Simulation summary

[HSE06] ordered Ga0.5Al0.5Sb (P-4m2), substitutional molybdenum impurity at the gallium site (Mo(Ga)), alloy with ordered site occupancies: ZPL energy for electron capture by the +1 charge state = 0.62 eV, dFC (electron capture, initial charge state +1) = 0.15 eV, mean phonon energy Eph for capture of an electron by the +1 charge state = 19 meV, Huang–Rhys factor S (lower bound, electron capture, q = +1) = 8.1, classical activation energy for non-radiative electron capture by a centre of charge +1 = 0.36 eV, peak photon energy emitted if electron capture by the +1 charge state is radiative = 0.47 eV
[HISS] MgO (Fm-3m), vacancy of Mg, net spin 3 μB at charge +1 and 2 μB at charge 0 (remark: the carrier changes its orbital on the way; from an extrapolated curve; such barriers missed their lab check, and real ones can be far lower): height of the crossing point above the initial-state minimum in the configuration coordinate diagram, hole capture at q = 0 = 0.06 eV
[PBEsol ΔSCF on HSE06 geometries] SiO2/GaN (polar faces), O atom (bonded to 3 Ga at 1.96 to 2.03 Å; 0.1 Å from the defect's centre; 1.3 Å into the GaN from the interface at the Ga face (0001) of GaN) at an N vacancy (charge +1; 1.3 Å into the GaN from the interface at the Ga face (0001) of GaN) in a stack (remark: atoms' shifts narrowly missed their lab check; one small model of the interface; atoms move off their sites; includes this model's interface dipole): O 1s chemical shift from the average binding energy in the bulk-like region of the amorphous SiO2 in the absence of the defect = 0.21 eV, O 1s binding energy shift due to initial-state effects, relative to the line averaged over the interior of the amorphous SiO2 before the defect is introduced = 2.31 eV, ΔBE(O 1s), final-state component, w.r.t. avg. BE inside defect-free a-SiO2 = -2.10 eV
[optB88-vdW on rev-vdW-DF2 geometries] adsorbate-free Al(111) surface, ordered monolayer of the thiol C10H5F17S (R-SH → RS* + ½ H2, R = 1H,1H,2H,2H-perfluorodecyl), packing density 2.9 molecules/nm², 1 per supercell (remark: this kind of calculation missed its lab check; such changes were mostly too negative; noisy by about 0.05 eV; a thicker slab binds a little more weakly): change in work function after coating (Δφ) = 0.29 eV